Computed values

Formula & Case & Method & Remark & Dissociation energy at 0 K [eV] \\
\hline
ZrH$_{2}$F⁻(g) → ZrHF(g) + H⁻(g) & - & ωB97M-V//ωB97X-D3(BJ) & not checked against measurements; a ground state's spin is unsure & 3.17 \\
gas-phase dissociation InCl(NMe2)2⁻ → InCl(NMe2) + NMe2⁻ & - & ωB97M-V//ωB97X-D3(BJ) & not checked against measurements & 3.01 \\
gas-phase dissociation FeCp(SiH3)(CO)⁺ (rearranged) → FeCp(CO)⁺ + SiH3 & - & ωB97M-V//ωB97X-D3(BJ) & not checked against measurements; a ground state's spin is unsure & 2.13 \\
MoCl(OH)⁺ → Mo(OH)⁺ + Cl (gas phase) & - & ωB97M-V//ωB97X-D3(BJ) & not checked against measurements & 3.76 \\
gas-phase dissociation AlMe2(NEt2)⁺ → AlMe2⁺ + NEt2 & - & ωB97M-V//ωB97X-D3(BJ) & not checked against measurements & 2.67 \\
dissociation of gaseous GeF(NH$_{2}$)⁻ into GeF and NH$_{2}$⁻ & - & ωB97M-V//ωB97X-D3(BJ) & not checked against measurements & 3.29 \\
MoH$_{2}$F$_{4}$⁻(g) → MoH$_{2}$F$_{3}$(g) + F⁻(g) & - & ωB97M-V//ωB97X-D3(BJ) & not checked against measurements & 3.66 \\
gas-phase dissociation ZrCl3(dmp)⁻ → ZrCl3⁻ + dmp & dmp: 3-dimethylaminopropyl & ωB97M-V//ωB97X-D3(BJ) & not checked against measurements; a ground state's spin is unsure & 3.27 \\